Calculated properties

## Ru2Rh (C2/c), -1.2% uniaxial strain along [001]
r²SCAN results
DOS within ~0.2 eV of EF: 0.849 states/eV per atom
E_strained − E_unstrained: 2.705 meV per atom
axial stress under uniaxial loading (tensile positive): -5.026 GPa

## BaPbTi2O6 (I4mm), +2% biaxial strain in the (110) plane
PBEsol results
calculated energy gap: 2.15 eV